{"compound": "MoCl5* on rutile TiO2(110) fluorinated with 5.2 on-top and 5.2 bridging F per nm²", "system": "coverage 0.87 per nm², intact", "method": "r2SCAN+rVV10", "remark": "the gap nearly closes, so it's sensitive to the cell and method; the surface is metastable, as it has a lower form", "minimum Mo-F distance between adsorbate Mo and surface F [Å]": 2.20, "largest-magnitude change in Mo-Cl bond length on adsorption (signed) [Å]": 0.073}